Task: estimate the transition-state theory on r²SCAN+rVV10 result for dimethylbis(methylcyclopentadienyl)hafnium adsorbed on bare Cu(111) (1.48 nm² cell).
Answer: activation energy of non-dissociative desorption at 250 °C (Arrhenius) 1.09 eV, log10 of the pre-exponential for desorption of the adsorbed molecule without reaction, in s⁻¹, at 250 °C 17.0, log10 of the rate coefficient for molecular desorption in s⁻¹ at 150 °C 4.0, log10 of the rate coefficient for molecular desorption in s⁻¹ at 250 °C 6.5, log10 of the rate coefficient for molecular desorption in s⁻¹ at 350 °C 8.2 and log10 of the rate coefficient for molecular desorption in s⁻¹ at 450 °C 9.3

Task: estimate the transition-state theory on ωB97M-V//r²SCAN+rVV10 result for the reaction C8H11O3Si* + H* → C8H12O3Si at a full inhibitor layer of trimethoxy(phenyl)silane (bound by SiPh(OMe)3 + H* → SiC8H11O2* + CH4O; 2.5 per nm²) on non-crystalline HfO2 with 6.7 surface OH groups per square nanometer (lateral cell area: 1.19 nm²) (remark: r2SCAN+rVV10 missed its lab check on layers' densities and losses; an unconfirmed saddle; one patch of a glass that a learned potential made; the loss may only thin the layer; with estimated vibrations).
Answer: log10 of the net turnover frequency in s⁻¹ at 150 °C, neglecting competing reactions -5.5, log10 of the net turnover frequency in s⁻¹ at 250 °C, neglecting competing reactions -0.3, log10 of the net turnover frequency in s⁻¹ at 350 °C, neglecting competing reactions 2.8 and log10 of the net turnover frequency in s⁻¹ at 450 °C, neglecting competing reactions 4.4

Q: What does transition-state theory on HSE06-D3(BJ)//r²SCAN+rVV10 give for the reaction [C7H5O2]* + HfCl4 → Cl* + [C7H5O2]HfCl3 at a full inhibitor layer of benzoic acid (bound by PhCOOH + OH* → C7H5O2* + H2O; 3.4 per nm²) on non-crystalline SiO2 with 4.1 surface OH groups per square nanometer (1.45 nm² surface unit cell, gas-phase pressure of 10 Pa) (remark: not checked against measurements; an unconfirmed saddle; one patch of a glass that a learned potential made; the slab has a lower form; with estimated vibrations)?
A: The log10 of the net turnover frequency in s⁻¹ at 150 °C, neglecting competing reactions is -3.8, the log10 of the net turnover frequency in s⁻¹ at 250 °C, neglecting competing reactions is -3.3 and the log10 of the net turnover frequency in s⁻¹ at 350 °C, neglecting competing reactions is -2.9.

Q: What does transition-state theory on HSE06-D3(BJ)//r²SCAN+rVV10 give for the reaction Hf(MeCp)2Me(OMe) → HfC13H17O(Cl)* + CH3* (in which the surface's Si-Cl bond parts, with what it took from the surface in brackets; Hf(MeCp)2Me(OMe) = methoxo(methyl)bis(methylcyclopentadienyl)hafnium) on Cl-terminated Si(100)-(2×1), one Cl per surface dimer atom (1.18 nm² surface unit cell, gas-phase pressure of 10 Pa) (remark: r2SCAN+rVV10 missed its lab check on sticking probabilities; a product has no bond to the surface, and might desorb; with estimated vibrations)?
A: The log10 of the net turnover frequency in s⁻¹ at 150 °C, neglecting competing reactions is -17.3, the log10 of the net turnover frequency in s⁻¹ at 250 °C, neglecting competing reactions is -14.6, the log10 of the net turnover frequency in s⁻¹ at 350 °C, neglecting competing reactions is -12.7 and the log10 of the net turnover frequency in s⁻¹ at 450 °C, neglecting competing reactions is -11.3.

Task: estimate the transition-state theory on optB88-vdW//r²SCAN+rVV10 result for the reaction MoCl5 → MoCl4* + Cl* at a full inhibitor layer of p-toluidine (bound by toluidine → C7H8N* + ½ H2; 5.6 per nm²) on clean TiN(100) (1.78 nm² surface unit cell, gas-phase pressure of 10 Pa) (remark: not checked against measurements; from a constrained structure, not a true saddle; the adsorbed precursor is ionized, so this holds only at about one per cell; the top may be a constrained point on the way into the layer; with estimated vibrations).
Answer: Arrhenius activation energy referenced to the adsorbed state at 400 °C 7.33 eV and log10(k/s⁻¹) from the adsorbed state at 400 °C -44.1

Task: estimate the transition-state theory on optB88-vdW//r²SCAN+rVV10 result for the reaction MoO2(acac)2 → C10H13MoO6* + H* (by C-H scission; MoO2(acac)2 = bis(acetylacetonato)dioxomolybdenum) at a full inhibitor layer of acetic acid (bound by AcOH → C2H3O2* + ½ H2; 7.4 per nm²), less one molecule per cell, on clean W(110) (1.48 nm² surface unit cell, gas-phase pressure of 10 Pa) (remark: not checked against measurements; with estimated vibrations).
Answer: log10(k/s⁻¹) from the adsorbed state at 250 °C -6.3

Task: estimate the r²SCAN+rVV10 result for the reaction Ru(tmm)(CO)3 → Ru(tmm)(CO)2* + CO* (Ru(tmm)(CO)3 = tricarbonyl(trimethylenemethane)ruthenium) at a full inhibitor layer of 1,3-diisopropylimidazol-2-ylidene (bound by IiPr → C9H15N2* + ½ H2; 1.9 per nm²), less one molecule per cell, on clean Ru(0001) (lateral cell area: 1.57 nm²).
Answer: shorter reacting Ru–C bond distance at the saddle point 1.93 Å, d_long(Ru-C) of the reacting pairs at the TS 2.24 Å and reacting Ru–Ru distance in the transition state 2.88 Å

Q: What does ωB97M-V//r²SCAN+rVV10 give for bis(ethylcyclopentadienyl)ruthenium adsorbed on a full inhibitor layer of aniline (bound by aniline → aniline*; 0.9 per nm²) on fluorine-functionalized amorphous Al2O3 at a coverage of 7.2 F/nm² (lateral cell area: 1.11 nm²) (remark: not checked against measurements; one patch of a glass that a learned potential made; the slab has a lower form)?
A: The non-dissociative adsorption energy (negative if bound) is -0.98 eV.

Task: estimate the rev-vdW-DF2//r²SCAN+rVV10 result for the reaction MoCl5 → MoCl4* + Cl* at a full inhibitor layer of butanethiol (bound by BuSH → C4H9S* + ½ H2; 5.0 per nm²) on Mo(110) surface covered by half a monolayer of oxygen on triply coordinated sites in a (2×1) pattern (lateral cell area: 1.82 nm²) (remark: not checked against measurements; includes a rearrangement of the surface).
Answer: energy of the adsorbed products relative to the separated reactants -0.45 eV

Q: What does rev-vdW-DF2//r²SCAN+rVV10 give for the reaction O-[C6H11]* + Hf(NMe2)4 → O-Hf(NMe2)3* + [C6H11]NMe2* (Hf(NMe2)4 = tetrakis(dimethylamido)hafnium) at a full inhibitor layer of 3-hexyne (bound by hexyne + H* → C6H11*; 2.8 per nm²) on wurtzite CoO(0001) with 5.7 bridging OH per nm² (a model of cobalt's native oxide) (1.40 nm² cell) (remark: not checked against measurements; from a constrained structure, not a true saddle; other bonds change too; this method nearly closes the oxide's gap)?
A: The ΔETS (vs. separated reactants) is 3.36 eV and the surface reaction barrier starting from the adsorbed state is 3.86 eV.

Task: estimate the HSE06-D3(BJ)//r²SCAN+rVV10 result for the reaction O-H* + Ru(dmbd)(CO)3 → O-Ru(CO)3(dmbd·H)* (Ru(dmbd)(CO)3 = tricarbonyl(2,3-dimethylbutadiene)ruthenium) on ZnO(0001) (wurtzite, hydroxylated, bridging OH 5.6/nm²) (lateral cell area: 1.08 nm²) (remark: not checked against measurements; the polar slab has an unscreened field).
Answer: ΔE_rxn (separated reactants → adsorbed products, surface annealed) -0.88 eV

Q: What does transition-state theory on rev-vdW-DF2//r²SCAN+rVV10 give for the reaction Ru(EtCp)(dmpd) → C14H19Ru* + H* (by C-H scission, with the H going to the surface's N; Ru(EtCp)(dmpd) = (2,4-dimethylpentadienyl)(ethylcyclopentadienyl)ruthenium) on clean distorted cubic-phase TaN(100) (1.54 nm² surface unit cell, gas-phase pressure of 10 Pa) (remark: this method missed its lab check on sticking probabilities; a higher saddle may lie on the way; a structure isn't fully relaxed; crowded by its periodic images; its electronic state is in doubt; the adsorbed molecule has a nearly broken bond; the ideal slab's distortion is peculiar to this cell; with estimated vibrations)?
A: The log10(k/s⁻¹) from the adsorbed state at 250 °C is -4.9.

Task: estimate the optB88-vdW//r²SCAN+rVV10 result for H2 adsorbed on hydroxylated monoclinic ZrO2(-111), with 4.5 bridging OH per nm², carrying the product of O-H* + Ru(cymene)(chd) → O-Ru(cymene)(chd·H)* (lateral cell area: 1.33 nm²) (remark: not checked against measurements).
Answer: non-dissociative adsorption energy (negative if bound) -0.12 eV

Q: What does optB88-vdW//r²SCAN+rVV10 give for bis(ethylcyclopentadienyl)ruthenium adsorbed on a full inhibitor layer of 3-hexyne (bound by hexyne + H* → C6H11*; 2.7 per nm²), less one molecule per cell, on amorphous WO3, OH coverage 4.1 nm⁻² (native WOx model) (lateral cell area: 1.46 nm²) (remark: not checked against measurements; one patch of a glass that a learned potential made)?
A: The non-dissociative adsorption energy (negative if bound) is -1.25 eV.

Q: What does transition-state theory on optB88-vdW//r²SCAN+rVV10 give for tricarbonyl(trimethylenemethane)ruthenium adsorbed on a full inhibitor layer of butanal (bound by butanal → C4H7O* + ½ H2; 6.1 per nm²) on clean Co(0001) (lateral cell area: 1.47 nm²) (remark: not checked against measurements; with estimated vibrations)?
A: The log10 of the rate coefficient for molecular desorption in s⁻¹ at 150 °C is 12.9.

Task: estimate the transition-state theory on HSE06-D3(BJ)//r²SCAN+rVV10 result for the reaction Ru(dmpd)* + H2 → RuH(dmpd)* + H* (with that H on an atom that held the fragment) on β-Si3N4(0001) with 6.0 OH and 6.0 NH per nm², carrying the product of O-H* + Ru(dmpd)2 → O-Ru(dmpd)* + Hdmpd (1.50 nm² surface unit cell, gas-phase pressure of 10 Pa) (remark: not checked against measurements; the precursor's own reaction is doubtful; the slab has a lower form).
Answer: log10(k/s⁻¹) from the adsorbed state at 250 °C 7.6